DFT results

compound & symmetry & functional & remark & formation energy referenced to the R3 phases of NaLiNb2O6 and NaLiTa2O6 [meV atom⁻¹] \\
\hline
NaLiTaNbO6 & R3, rhombohedral & PBE0 & doubtful: it includes the strain energy of another functional's geometry & 2.321 \\